LDA predicts that triclinic C20H19NO4 (P-1) (-1.2% isotropic strain within the (010) plane) (remark: doubtful) has an effective mass of electrons of 7.08 m_e.
PBEsol predicts that KAlTe2 (P42/m) (+1.5% biaxial strain in the (001) plane) has an effective mass of electrons of 0.72 m_e.